Computed values

According to r2SCAN meta-GGA, Pd3AsSe (C2/m) has a density of electronic states g(E) within roughly 0.2 eV on either side of the Fermi level of 0.556 states/eV per atom.